First-principles data

[r2SCAN meta-GGA] Hf4ZrS5Se5 (space group No. 156): computed lowest direct band-gap energy E_dir = 1.204 eV